DFT results

With r2SCAN, we obtain for tetragonal YTaSb [P4/nmm, no. 129] a ρλ along the c-axis of 32.29 10⁻¹⁶ Ω m².

With r2SCAN, we obtain for MgPt2In [P4/mmm] a ρλ along the c-axis of 7.581 10⁻¹⁶ Ω m².

With PBEsol, we obtain for tetragonal ZrMo2B2 [I4/mmm, no. 139] (in the ZrV2B2 lattice) a ρλ along the c-axis of 10.03 10⁻¹⁶ Ω m².

Calculations on Zr4PtCu [I422] with r2SCAN yield a ρλ along the c-axis of 11.64 10⁻¹⁶ Ω m².

Calculations on rhombohedral Ga2Al3 [R-3m, no. 166] with r2SCAN yield a ρλ along the c-axis of 5.552 10⁻¹⁶ Ω m².

With PBEsol, we obtain for tetragonal BaAu3Si [I4mm, no. 107] a ρλ along the c-axis of 18.57 10⁻¹⁶ Ω m².

With PBEsol, we obtain for Au2AgPd2Sn [P-4m2] (on the lattice of Au2AgIn2Sn) a ρλ along the c-axis of 16.86 10⁻¹⁶ Ω m².

Calculations on YMgB4 [P6/mmm] (1 + 1 superlattice) with r²SCAN+SOC yield a ρλ along the c-axis of 26.88 10⁻¹⁶ Ω m².